Computed values

crystal; system; theory; remark; result
(Al + F)-doped rutile TiO2 (8-f.u. cell, 2 Ti replaced with Al, 2 O replaced with F); most stable configuration found, fully relaxed cell, monoclinic Cm, parent rutile axes with a ≤ b, monodomain, constant strain, T = 0 K; PBEsol; "the same calculation in r2SCAN+rVV10 missed its lab check; undoped rutile TiO2 comes out much too soft"; "ΔD/(ε0 ΔE) along c between E = ±1 MV/cm 77.4; induced polarization P_ind at E = 1 MV/cm (along c, stiffer polarity) 6.36 μC/cm²; charged energy density at 1 MV/cm along c, in the less polarisable sense 3.08 J/cm³; change in c-axis polarization on applying 1 MV/cm along c with the softer polarity 7.17 μC/cm²; c-axis energy storage density (ESD) at 1 MV/cm for the softer polarity 3.58 J/cm³"
perovskite SrHfO3 with 1 Sc for Hf and 1 Nb for Hf in 8 formula units; lowest arrangement found, stress-free, space group P-1, pseudocubic axes a ≤ b ≤ c, single domain at 0 K and fixed strain; LDA; not checked against measurements; "εr along b between E = −1 and +1 MV/cm 32.8; b-axis polarization induced by an electric field of 1 MV/cm 2.82 μC/cm²; charged energy density for a b-axis field of 1 MV/cm 1.41 J/cm³"
perovskite-phase KTaO3; (001) thin film, -2% in-plane biaxial strain, P4mm, pseudocubic setting with a ≤ b, single domain, clamped cell, 0 K; r2SCAN+rVV10 with PBEsol's Born charges and ε∞; "this method missed its lab check; the cell is polar, so this may be a frozen ferroelectric's response; the soft mode is very sensitive to the pseudopotentials"; "secant permittivity along the film normal between ±1 MV/cm 31.1; out-of-plane polarization change ΔP⊥ under a field of 1 MV/cm applied in the stiffer sense 2.41 μC/cm²; energy-storage density W at 1 MV/cm normal to the film in the stiffer sense 1.10 J/cm³"
perovskite-phase SrHfO3; (001) thin film, -3% in-plane biaxial strain, I4/mcm, pseudocubic setting with a ≤ b, single domain, clamped cell, 0 K; PBEsol; "not checked against measurements; its symmetry isn't settled"; "secant permittivity along the film normal between ±1 MV/cm 30.8; change in out-of-plane polarization from 0 to 1 MV/cm 2.64 μC/cm²; ESD (1 MV/cm, field normal to film) 1.32 J/cm³"
(110)-stacked superlattice of MgO and CaO, both in the sodium chloride structure; 1 and 1 cation planes in turn, stress-free, space group P4/mmm, pseudocubic axes a ≤ b, single domain at 0 K and fixed strain; PBEsol; "not checked against measurements; r2SCAN+rVV10 misses the rise in permittivity seen in real (Be,Mg)O films"; "out-of-plane εr between E = ±1 MV/cm 34.2; P(1 MV/cm) − P(0) normal to the layers 2.94 μC/cm²; Wst (1 MV/cm, E ⊥ layers) 1.49 J/cm³"
rutile TiO2; (100) film strained 25% of the way to the lattice of MoO2, space group C2, the ideal rutile cell's axes, single domain at 0 K and fixed strain; PBEsol; "the same calculation in r2SCAN+rVV10 missed its lab check; its symmetry isn't settled; undoped rutile TiO2 comes out much too soft"; "secant permittivity along the film normal between ±1 MV/cm 224; change in out-of-plane polarization from 0 to 1 MV/cm 19.76 μC/cm²; ESD (1 MV/cm, field normal to film) 8.96 J/cm³"
perovskite-type CaTiO3 co-doped on the Ti sublattice with 1 Al and 1 Ta per 8 formula units; lowest arrangement found, stress-free, space group P-1, pseudocubic axes a ≤ b ≤ c, single domain at 0 K and fixed strain; LDA; "the same calculation in r2SCAN+rVV10 missed its lab check; r2SCAN+rVV10 overestimates undoped CaTiO3's permittivity"; "ΔD/(ε0 ΔE) along c between E = ±1 MV/cm 96.2; field-induced polarization at 1 MV/cm along the c axis 8.43 μC/cm²; stored energy density U under an electric field of 1 MV/cm along c 3.85 J/cm³"
anatase TiO2 with 1 Dy for Ti and 1 Ta for Ti in 8 formula units; lowest arrangement found, stress-free, space group P1, the ideal anatase cell's axes a ≤ b, single domain at 0 K and fixed strain; r2SCAN+rVV10 with PBEsol's Born charges and ε∞; "this method missed its lab check; functionals disagree on whether it's polar; seems to include a switch that may be irreversible; the cell is polar, so this may be a frozen ferroelectric's response"; "εr along b between E = −1 and +1 MV/cm 97.3; field-induced polarization at 1 MV/cm along the b axis, for the stiffer field polarity 4.64 μC/cm²; stored energy density ∫E dP from 0 to 1 MV/cm along b, on the stiffer side of the P–E curve 2.22 J/cm³; ΔPb from 0 to 1 MV/cm (E ∥ b, softer sense) 12.41 μC/cm²; energy stored per unit volume in a 1 MV/cm field along the softer of the ±b directions 2.27 J/cm³"
rutile TiO2 with 1 Ti replaced by Mg and 1 oxygen vacancy in a supercell of 8 formula units; single-domain epitaxial (001) film at 0 K, biaxial strain of 0%, fixed cell, most stable of the arrangements tested, Cm phase, ideal rutile frame with a ≤ b; r2SCAN+rVV10 with PBEsol's Born charges and ε∞; "this method missed its lab check; undoped rutile TiO2 comes out much too soft"; "secant permittivity along the film normal between ±1 MV/cm 93.3; out-of-plane polarization change ΔP⊥ under a field of 1 MV/cm applied in the stiffer sense 7.92 μC/cm²; energy-storage density W at 1 MV/cm normal to the film in the stiffer sense 3.80 J/cm³"
a (110) superlattice of rutile TiO2 and GeO2; 1 and 1 cation planes in turn, stress-free, space group Pmm2, the ideal rutile cell's axes a ≤ b, single domain at 0 K and fixed strain; PBEsol; "the same calculation in r2SCAN+rVV10 missed its lab check; functionals disagree on whether it's polar; the cell is polar, so this may be a frozen ferroelectric's response; undoped rutile TiO2 comes out much too soft"; "out-of-plane εr between E = ±1 MV/cm 30.6; P(1 MV/cm) − P(0) normal to the layers 2.62 μC/cm²; Wst (1 MV/cm, E ⊥ layers) 1.30 J/cm³"
perovskite CaZrO3; (110) film at +2% biaxial strain, space group Pnma, pseudocubic axes a ≤ b, single domain at 0 K and fixed strain; LDA; not checked against measurements; "secant permittivity along the film normal between ±1 MV/cm 30.0; change in out-of-plane polarization from 0 to 1 MV/cm 2.57 μC/cm²; ESD (1 MV/cm, field normal to film) 1.30 J/cm³"
rutile-type TiO2 with 2 Ga and 2 Ta substituted on the Ti sublattice per 8-formula-unit cell; most stable configuration found, fully relaxed cell, monoclinic Cm, parent rutile axes with a ≤ b, monodomain, constant strain, T = 0 K; r2SCAN+rVV10 with PBEsol's Born charges and ε∞; "this method missed its lab check; functionals disagree on whether it's polar; the cell is polar, so this may be a frozen ferroelectric's response; undoped rutile TiO2 comes out much too soft"; "εr along b between E = −1 and +1 MV/cm 116; field-induced polarization at 1 MV/cm along the b axis, for the stiffer field polarity 9.75 μC/cm²; stored energy density ∫E dP from 0 to 1 MV/cm along b, on the stiffer side of the P–E curve 4.24 J/cm³; ΔPb from 0 to 1 MV/cm (E ∥ b, softer sense) 10.63 μC/cm²; energy stored per unit volume in a 1 MV/cm field along the softer of the ±b directions 4.52 J/cm³"